Calculated properties

According to r2SCAN meta-GGA, the orthorhombic B₆Co₂Gd (110) surface (Immm, #71) has a surface energy of 2.21 J/m2.

At the r2SCAN+rVV10 level, orthorhombic AlCuSSe (Pmm2, #25) shows a bulk modulus of 84 GPa.

According to r2SCAN meta-GGA, the (24-1) surface of NaYO2 (C2/c) has a surface energy of 0.84 J/m2.

According to r2SCAN meta-GGA, cubic HfMn (Fd3̄m, #227) has a volume of 17.5 Å³/atom.

According to r2SCAN+rVV10, defect chalcopyrite Al₂Te₄Zn has a formation energy of -0.55 eV/atom.

According to r2SCAN meta-GGA, tetragonal CCoY (P4₂/mmc, #131) has a net magnetic moment of 0.00 μB/atom.

According to DD-r2SCANH with spin-orbit coupling, zinc blende GeSi has a theoretical band gap of 1.02 eV. Experiment gives Si0.5Ge0.5 (alloy, amorphous) an optical gap of 1.43 eV (film, hydrogenated a-Si,Ge:H, about 50 at.% Ge, magnetron sputtered, Tauc plot).

At the r2SCAN+rVV10 level, rhombohedral BaTe₂Tl₂ (R3̄m, #166) shows a shear modulus of 14 GPa and a Young's modulus of 35 GPa.

According to the RPA on a reaction (on r2SCAN's orbitals, with some energies from r2SCAN), monoclinic NbO₄Ta (C2/m, #12) (remark: from its rivals) has a mean voltage with Li down to 0.05 V by the RPA of 0.99 V.

At the r2SCAN+U level, pyroxene Ge₂NaO₆V shows a density of 4.52 g/cm³ and an energy above competing phases of -21 meV/atom.

At the r2SCAN meta-GGA level, fcc Pd shows a largest atomic moment of 0.44 μB, a magnetisation of 0.32 T, a size of the spin polarisation at Fermi level of 79 % and a lead of parallel spins over the best other order of 12 meV per magnetic atom.

According to diffusion Monte Carlo on cohesion (with LDA's fixed nodes, against r2SCAN), rhombohedral F₆SiSr (R3̄m, #166) has a correction by diffusion Monte Carlo to the cohesive energy of 0.06 eV per atom.

According to HSE06+D3, orthorhombic SSe₂Y (Cmcm, #63) has a density of 5.61 g/cm³ and an energy above competing phases of -13 meV/atom.

At the r2SCAN meta-GGA level, V6W5Ir (Immm) shows a density of 13.75 g/cm³, an energy above competing phases of 29 meV/atom, a cohesive energy of 6.47 eV/atom and a states at Fermi level of 0.45 per eV per atom.

According to r2SCAN+rVV10, triclinic CuMnP₂Se₆ (P1, #1) has a largest atomic moment of 4.25 μB, a magnetisation of 0.21 T, a size of the spin polarisation at Fermi level of 100 % and a lead of parallel spins over the best other order of 7 meV per magnetic atom.

At the r2SCAN meta-GGA level, monoclinic C₃N₆Nd₂ (C2/m, #12) shows a formation energy of -0.89 eV/atom.

At the r2SCAN+U level, triclinic Ca₄Fe₉O₁₇ (P1, #1) shows a bulk modulus of 145 GPa.

According to r2SCAN meta-GGA, the orthorhombic CaN₃Ti₂ (011) surface (Immm, #71) has a surface energy of 1.49 J/m2.

At the HSE06 hybrid DFT level, triclinic As₂CaP (P1̄, #2) shows a theoretical band gap of 0.17 eV.

At the r2SCAN meta-GGA level, the trigonal HfMnSb₂ (011̄1) surface (P3̄m1, #164) shows a surface energy of 0.85 J/m2.

According to r2SCAN meta-GGA, the (10-1) surface of RuGe2 (C2/m) has a work function of 4.58 eV.

According to r2SCAN+rVV10, monoclinic AgInTe₃Zn (Cm, #8) has a volume of 31.6 Å³/atom.

At the r2SCAN meta-GGA level, monoclinic Ba₁₀Cu₁₅Gd₂O₃₅Y₃ (P2/m, #10) shows a largest atomic moment of 6.88 μB, a magnetisation of 0.00 T and a size of the spin polarisation at Fermi level of 0.00 %.

According to r2SCAN meta-GGA, hexagonal Ge₂V (P6₂22, #180) has a bulk modulus of 145 GPa.

At the HSE06 hybrid DFT level, triclinic AlGa₂InO₆ (P1̄, #2) shows a theoretical band gap of 4.16 eV.

At the r2SCAN meta-GGA level, Mn5Ga3Ge2 (Cmcm) shows a volume of 15.3 Å³/atom.

At the r2SCAN meta-GGA level, the trigonal Bi₂O₆Sr (0001) surface (P3̄1m, #162) (remark: perhaps lowered by a distortion) shows a surface energy of 1.49 J/m2.

At the r2SCAN meta-GGA level, Ti2CoNi (Fm-3m) shows a net magnetic moment of 0.06 μB/atom.

According to spin-polarised G0W0 from HSE06, tetragonal O₅Ti₄ (I4/m, #87) has a margin from the conduction edge up to the lowest empty d level by G0W0 from HSE06 of 0.00 eV.

According to HSE06 hybrid DFT, orthorhombic FeK₂LiO₃ (Cmme, #67) has a theoretical least direct gap of 4.50 eV.

At the diffusion Monte Carlo on cohesion (with LDA's fixed nodes, against r2SCAN) level, NaCl (P63/mmc) shows a correction by diffusion Monte Carlo to the cohesive energy of 0.07 eV per atom.

According to r2SCAN meta-GGA, the hexagonal SiSn₃Zr₅ (101̄0) surface (P6₃/mcm, #193) has a surface energy of 1.48 J/m2.